First-principles data

Compound; System; Functional; Remark; Penetration barrier through the adlayer, relative to the gas-phase molecule [eV]
AlCl3 on Al-terminated Al3Ta(110) with 8.6 F atoms per nm² preadsorbed; cell cross-section 1.4 nm^2; rev-vdW-DF2; "a rough estimate, and no saddle; the path's top lies elsewhere"; 0.15
Ni(CH2CHCH2)2 on Si-terminated NiSi2(111) with 7.8 Cl atoms per nm² preadsorbed; cell cross-section 1.15 nm^2; optB88-vdW//rev-vdW-DF2; "a rough estimate, and no saddle; the path's top lies elsewhere"; 1.66
Al(C2H5)3 coadsorbed with a pre-existing acetylacetonate adlayer (2.4 acac per nm²) on an Al/Ni-terminated NiAl(110) slab; 1.64 nm² cell, acac: acetylacetonate; rev-vdW-DF2; "a rough estimate, and no saddle; the path's top lies elsewhere"; 0.51
Ti(N(CH3)2)2Cl2 adsorbed on Al-terminated Al3Ti(110) precovered with 2.9 CH3CH(CH2)CH3 per nm²; 1.4 nm² cell; RPBE//rev-vdW-DF2; "the search may have missed a lower arrangement of the layer; a rough estimate, and no saddle; the path's top lies elsewhere"; 3.11
Ti(N(CH3)2)2Cl2 adsorbed on Al-terminated γ-TiAl(110) precovered with 7.3 CH3 per nm²; cell cross-section 1.37 nm^2; r2SCAN+rVV10//rev-vdW-DF2; "the slab's lower magnetic state isn't used; a rough estimate, and no saddle; the path's top lies elsewhere"; 0.88
PtCl2(CO)2 adsorbed on Si-terminated PtSi(011) (axes b < a < c) precovered with 5.7 Cl per nm²; 1.58 nm² cell; r2SCAN+rVV10//rev-vdW-DF2; "a rough estimate, and no saddle; the path's top lies elsewhere"; 0.53
Al(N(CH3)2)3 adsorbed on Al/Sc-terminated Al3Sc(111) precovered with 2.0 acac per nm²; 2.03 nm² cell, acac: acetylacetonate; rev-vdW-DF2; "a rough estimate, and no saddle; the path's top lies elsewhere"; 0.18
MoO2Br2 adsorbed on the silicon-terminated (112) face of tetragonal MoSi2 already covered with 5.6 iodine atoms per square nanometer; cell cross-section 1.24 nm^2; optB88-vdW//rev-vdW-DF2; "the search may have missed a lower arrangement of the layer; a rough estimate, and no saddle"; 0.11
Ru(acac)2(CO)2 adsorbed on Ru(0001) precovered with 1.9 acac per nm²; 1.59 nm² cell, acac: acetylacetonate; rev-vdW-DF2; a rough estimate, and no saddle; 0.32
Si2H6 on Si-terminated NbSi2(10-12) with 9.1 Cl atoms per nm² preadsorbed; cell cross-section 1.53 nm^2; optB88-vdW//rev-vdW-DF2; "the layer has a lower arrangement that the search missed; the search may have missed a lower arrangement of the layer; may include a further rebuilding of the surface; a rough estimate, and no saddle"; 1.50
IrCl(CO)3 adsorbed on silicon-terminated IrSi(011) (lattice axes b < a < c) with a precoverage of 7.6 I per nm²; cell cross-section 1.57 nm^2; r2SCAN+rVV10//rev-vdW-DF2; a rough estimate, and no saddle; 1.60
Ni(CH2CHCH2)2 on δ-Ni2Si(100) in the b < a < c setting, Ni-terminated, precovered with CH3 (6.7 nm⁻²); cell cross-section 1.05 nm^2; rev-vdW-DF2; "a rough estimate, and no saddle; the path's top lies elsewhere"; 1.01